Simulation summary

We ran transition-state theory on HSE06-D3(BJ)//r2SCAN+rVV10 on the reaction O-H* + AlMe2(OiPr) → O-AlMe(OiPr)* + CH4 (first ligand exchange) on amorphous SiO2 with a surface OH concentration of 4.1 per nm² (1.45 nm² cell) (remark: r2SCAN+rVV10 missed its lab check on barriers; one patch of a glass that a learned potential made; the reference surface relaxed to a lower form) and found that its log10 of the rate constant of crossing the barrier in s⁻¹ (from the adsorbed state, 100 °C) is 3.2, its log10 of the rate constant of crossing the barrier in s⁻¹ (from the adsorbed state, 200 °C) is 5.1, its log10 of the rate constant of crossing the barrier in s⁻¹ (from the adsorbed state, 300 °C) is 6.4 and its log10 of the rate constant of crossing the barrier in s⁻¹ (from the adsorbed state, 400 °C) is 7.3.
We ran transition-state theory on r2SCAN+rVV10 on the etch step (*Si)GeCl3 → *SiCl + GeCl2(g) (GeCl2 leaving; once the site has reacted with 2 Cl2; Ge in place of the reacting Si atom) on Si(100)-(2×1) surface with every surface dimer terminated by one Cl per atom (1.18 nm² cell) (remark: this method missed its lab check on barriers; includes the strain of a crowded layer) and found that its log10 of the rate constant of crossing the barrier in s⁻¹ (from an intermediate, 25 °C) is 8.3, its log10 of the rate constant of crossing the barrier in s⁻¹ (from an intermediate, 250 °C) is 10.2 and its log10 of the rate constant of crossing the barrier in s⁻¹ (from an intermediate, 600 °C) is 11.2.
When the reaction SiH3* → SiH* + H2(g) (elimination from an adsorbed fragment; the group's H leaves with one of its own H atoms) at the two atoms of one dimer (Ge-SiH3 and Ge-H) on otherwise H-covered Si(001)-2×1 (2.36 nm² cell) is calculated with transition-state theory on RPBE//r2SCAN+rVV10 (remark: not checked against measurements), the log10 of the rate constant of crossing the barrier in s⁻¹ (400 °C) is -2.0, the log10 of the rate constant of crossing the barrier in s⁻¹ (600 °C) is 1.5, the log10 of the rate constant of crossing the barrier in s⁻¹ (800 °C) is 3.8 and the log10 of the rate constant of crossing the barrier in s⁻¹ (1000 °C) is 5.3.
When the etch step (*C)3Si(OH) + HF(g) + HF(g) → (*C)2SiF(OH) + *CH + HF(g) (HF breaking the Si-C back bond, with a second HF as the proton's relay) on SiC (4H polytype, (0001) surface, one OH on every top Si) (0.98 nm² cell) is calculated with transition-state theory on HSE06-D3(BJ)//r2SCAN+rVV10 (remark: r2SCAN+rVV10 missed its lab check on barriers; on the hexagonally stacked one of this polytype's two terraces), the log10 of the rate constant of crossing the barrier in s⁻¹ (from the adsorbed state, 25 °C) is -46.8, the log10 of the rate constant of crossing the barrier in s⁻¹ (from the adsorbed state, 250 °C) is -21.3 and the log10 of the rate constant of crossing the barrier in s⁻¹ (from the adsorbed state, 600 °C) is -7.8.
We ran transition-state theory on HSE06-D3(BJ)//r2SCAN+rVV10 on the ligand transfer O* + COF2 → O-COF* + F*, which hands F to a top Zn atom (originally bonded to 3 O) on adsorbate-free wurtzite ZnO(10-10) (1.34 nm² cell) (remark: not checked against measurements) and found that its log10 of the rate constant of crossing the barrier in s⁻¹ (from the adsorbed state, 150 °C) is 9.6, its log10 of the rate constant of crossing the barrier in s⁻¹ (from the adsorbed state, 250 °C) is 10.2 and its log10 of the rate constant of crossing the barrier in s⁻¹ (from the adsorbed state, 350 °C) is 10.6.